When the reaction HfCl4(g) + SiCl4(g) + 4 H2(g) → HfSi(s) + 8 HCl(g) is calculated with rev-vdW-DF2 (remark: this method missed its lab check, putting depositions too far uphill), the reaction energy from total electronic energies is 6.89 eV, the Δ_rG at 200 °C, p_i = 1 bar for every gas is 5.46 eV, the Δ_rG at 300 °C, p_i = 1 bar for every gas is 5.16 eV and the Δ_rG at 400 °C, p_i = 1 bar for every gas is 4.86 eV.
When the reaction Ir(C2H4)2(acac)(g) + 14 HCOOH(g) → Ir(s) + 23 CO(g) + 29/2 H2(g) + 7 H2O(g) (acac: acetylacetonate) is calculated with optB88-vdW//rev-vdW-DF2 (remark: this method missed its lab check, putting depositions too far uphill), the reaction energy from total electronic energies is 23.60 eV, the Δ_rG at 200 °C, p_i = 1 bar for every gas is -0.43 eV, the Δ_rG at 300 °C, p_i = 1 bar for every gas is -4.55 eV and the Δ_rG at 400 °C, p_i = 1 bar for every gas is -8.69 eV.
When the reaction Pt(MeCp)(CH3)3(g) + 9 (CH3)2NNH2(g) → Pt(s) + 9 CH3NCH2(g) + 9 HCN(g) + 17 H2(g) is calculated with optB88-vdW//rev-vdW-DF2 (remark: this method missed its lab check, putting depositions too far uphill), the reaction energy from total electronic energies is 15.17 eV, the Δ_rG at 200 °C, p_i = 1 bar for every gas is -6.42 eV, the Δ_rG at 300 °C, p_i = 1 bar for every gas is -9.93 eV and the Δ_rG at 400 °C, p_i = 1 bar for every gas is -13.50 eV.
We ran RPBE//rev-vdW-DF2 on the net deposition reaction TiI₄ (g) + 4 SiH₂Cl₂ (g) -> TiSi₂ (s) + 2 SiI₂ (g) + 8 HCl (g) (remark: this method missed its lab check, putting depositions too far uphill) and found that its reaction energy from total electronic energies is 8.44 eV, its Δ_rG at 200 °C, p_i = 1 bar for every gas is 5.11 eV, its Δ_rG at 300 °C, p_i = 1 bar for every gas is 4.46 eV and its Δ_rG at 400 °C, p_i = 1 bar for every gas is 3.81 eV.
We ran rev-vdW-DF2 on the reaction Sc(Me-amd)Cp2(g) + 27/5 Al(CH3CH(CH2)CH3)3(g) → Al3Sc(s) + 12/5 AlCp(g) + 81/5 CH3C(CH2)CH3(g) + 2 HCN(g) + 53/5 H2(g) (Me-amd: N,N'-dimethylacetamidinate) (remark: this method missed its lab check, putting depositions too far uphill) and found that its reaction energy from total electronic energies is 19.41 eV, its Δ_rG at 200 °C, p_i = 1 bar for every gas is -0.87 eV, its Δ_rG at 300 °C, p_i = 1 bar for every gas is -4.44 eV and its Δ_rG at 400 °C, p_i = 1 bar for every gas is -8.01 eV.
When the reaction Rh(MeCp)(chd)(g) + 15/2 H2(g) → Rh(s) + C6H6(g) + 6 CH4(g) (chd: 1,3-cyclohexadiene) is calculated with r2SCAN+rVV10//rev-vdW-DF2 (remark: this method missed its lab check, putting depositions too far uphill), the reaction energy from total electronic energies is -7.41 eV, the Δ_rG at 200 °C, p_i = 1 bar for every gas is -5.93 eV, the Δ_rG at 300 °C, p_i = 1 bar for every gas is -5.84 eV and the Δ_rG at 400 °C, p_i = 1 bar for every gas is -5.73 eV.
We ran RPBE//rev-vdW-DF2 on TiCl₄(g) + 3 SiH₃N(CH₃)₂(g) → TiSi(s) + 3 CH₃NCH₂(g) + 2 SiCl₂(g) + 6 H₂(g) (remark: this method missed its lab check, putting depositions too far uphill) and found that its reaction energy from total electronic energies is 6.58 eV, its Δ_rG at 200 °C, p_i = 1 bar for every gas is 1.49 eV, its Δ_rG at 300 °C, p_i = 1 bar for every gas is 0.60 eV and its Δ_rG at 400 °C, p_i = 1 bar for every gas is -0.31 eV.
We ran optB88-vdW//rev-vdW-DF2 on the reaction Cu(P(CH3)3)(acac)(g) + 3/2 [Al(N(CH3)2)3]2(g) → CuAl2(s) + Al(N(CH3)2)2(acac)(g) + P(CH3)3(g) + 7/2 HN(CH3)2(g) + 7/2 CH3NCH2(g) (acac: acetylacetonate) (remark: this method missed its lab check, putting depositions too far uphill) and found that its reaction energy from total electronic energies is 6.75 eV, its Δ_rG at 200 °C, p_i = 1 bar for every gas is 1.04 eV, its Δ_rG at 300 °C, p_i = 1 bar for every gas is -0.05 eV and its Δ_rG at 400 °C, p_i = 1 bar for every gas is -1.13 eV.
When the reaction Co(iPr-dad)2(g) + SiH4(g) → CoSi(s) + iPr-dad(g) + CH3CH(CH3)NCCHNC(CH3)CH3(g) + 3 H2(g) (iPr-dad: 1,4-diisopropyl-1,4-diazabutadiene) is calculated with rev-vdW-DF2 (remark: this method missed its lab check, putting depositions too far uphill), the reaction energy from total electronic energies is 0.72 eV, the Δ_rG at 200 °C, p_i = 1 bar for every gas is -1.78 eV, the Δ_rG at 300 °C, p_i = 1 bar for every gas is -2.23 eV and the Δ_rG at 400 °C, p_i = 1 bar for every gas is -2.68 eV.
We ran RPBE//rev-vdW-DF2 on the reaction Ru(C6H6)(chd)(g) + 6 NH3(g) → Ru(s) + C6H6(g) + 6 HCN(g) + 10 H2(g) (chd: 1,3-cyclohexadiene) (remark: this method missed its lab check, putting depositions too far uphill) and found that its reaction energy from total electronic energies is 10.87 eV, its Δ_rG at 200 °C, p_i = 1 bar for every gas is 2.06 eV, its Δ_rG at 300 °C, p_i = 1 bar for every gas is 0.71 eV and its Δ_rG at 400 °C, p_i = 1 bar for every gas is -0.67 eV.
We ran RPBE//rev-vdW-DF2 on the reaction Al(CH3CH(CH2)CH3)3(g) + 1/3 [CuI]3(g) → Cu(s) + Al(CH3CH(CH2)CH3)2I(g) + CH3C(CH2)CH3(g) + 1/2 H2(g) (remark: this method missed its lab check, putting depositions too far uphill) and found that its reaction energy from total electronic energies is -0.28 eV, its Δ_rG at 200 °C, p_i = 1 bar for every gas is -1.23 eV, its Δ_rG at 300 °C, p_i = 1 bar for every gas is -1.40 eV and its Δ_rG at 400 °C, p_i = 1 bar for every gas is -1.57 eV.
When the reaction 1/2 Al(CH3)3(g) + NiCl2(g) → Ni(s) + 1/2 Al(CH3)Cl2(g) + CH3Cl(g) is calculated with r2SCAN+rVV10//rev-vdW-DF2 (remark: this method missed its lab check, putting depositions too far uphill), the reaction energy from total electronic energies is -2.00 eV, the Δ_rG at 200 °C, p_i = 1 bar for every gas is -1.74 eV, the Δ_rG at 300 °C, p_i = 1 bar for every gas is -1.69 eV and the Δ_rG at 400 °C, p_i = 1 bar for every gas is -1.64 eV.
We ran rev-vdW-DF2 on the reaction NiCp(NO)(g) + 2 Al(CH3)3(g) + H2(g) → NiAl(s) + AlCp(g) + CO(g) + 1/2 N2(g) + 5 CH4(g) (remark: this method missed its lab check, putting depositions too far uphill) and found that its reaction energy from total electronic energies is -4.21 eV, its Δ_rG at 200 °C, p_i = 1 bar for every gas is -5.79 eV, its Δ_rG at 300 °C, p_i = 1 bar for every gas is -6.13 eV and its Δ_rG at 400 °C, p_i = 1 bar for every gas is -6.46 eV.
We ran r2SCAN+rVV10//rev-vdW-DF2 on the reaction Ta((CH3)3CN)(N(CH3)2)3(g) + 3 [Al(CH3)2Cl]2(g) → Al3Ta(s) + 3 Al(CH3)Cl2(g) + CH3C(CH2)CH3(g) + 3 CH3NCH2(g) + 5/4 C2H4(g) + HCN(g) + 3/2 H2(g) + 11/2 CH4(g) (remark: this method missed its lab check, putting depositions too far uphill) and found that its reaction energy from total electronic energies is 9.01 eV, its Δ_rG at 200 °C, p_i = 1 bar for every gas is 0.25 eV, its Δ_rG at 300 °C, p_i = 1 bar for every gas is -1.39 eV and its Δ_rG at 400 °C, p_i = 1 bar for every gas is -3.00 eV.
We ran RPBE//rev-vdW-DF2 on the reaction WOCl4(g) + 3 HCOOH(g) → W(s) + 3 CO2(g) + 4 HCl(g) + H2O(g) (remark: this method missed its lab check, putting depositions too far uphill) and found that its reaction energy from total electronic energies is 0.87 eV, its Δ_rG at 200 °C, p_i = 1 bar for every gas is -1.92 eV, its Δ_rG at 300 °C, p_i = 1 bar for every gas is -2.42 eV and its Δ_rG at 400 °C, p_i = 1 bar for every gas is -2.92 eV.
We ran rev-vdW-DF2 on the reaction 5 Ti(CH3)2Cp2(g) + 13 SiH3N(CH3)2(g) → Ti5Si3(s) + 10 cyclo[CH(SiH3)CHCHCHCH](g) + 13 CH3NCH2(g) + 5 C2H4(g) + 16 H2(g) (remark: this method missed its lab check, putting depositions too far uphill) and found that its reaction energy from total electronic energies is 26.93 eV, its Δ_rG at 200 °C, p_i = 1 bar for every gas is 6.04 eV, its Δ_rG at 300 °C, p_i = 1 bar for every gas is 2.45 eV and its Δ_rG at 400 °C, p_i = 1 bar for every gas is -1.17 eV.